Calculated properties

SnCuScSe2Te (space group Cmcm), (010) surface plane, 13.4 Å thin film by PBEsol → N(E) within ~0.2 eV of E_F 0.104 states/eV per atom
AlPd6La2 (space group R-3m), (0001) surface plane, 5.8 Å thin film by PBEsol → N(E) within ~0.2 eV of E_F 0.461 states/eV per atom
Ag2Al (space group C2/c), (001) surface, 6.9 Å film by r2SCAN (remark: doubtful) → N(E) within ~0.2 eV of E_F 0.488 states/eV per atom
Sn2Mg (space group C2/m), (100) surface plane, 9.5 Å thin film by BLYP → N(E) within ~0.2 eV of E_F 0.476 states/eV per atom
MnMgSi (space group P4/nmm), (100) surface plane, 5.7 Å thin film by LDA → N(E) within ~0.2 eV of E_F 0.631 states/eV per atom, spin polarization around the Fermi energy -21.56 %, highest spin moment of any atom 3.060 Bohr magnetons
Ge2Te3 (space group P-31m), 2D form, 1 monolayer by LDA → N(E) within ~0.2 eV of E_F 0.525 states/eV per atom
Mn5MoV4 (space group P4/mmm) by r2SCAN → N(E) within ~0.2 eV of E_F 0.439 states/eV per atom
NiAgCu5 (space group I4mm) by LDA → N(E) within ~0.2 eV of E_F 0.422 states/eV per atom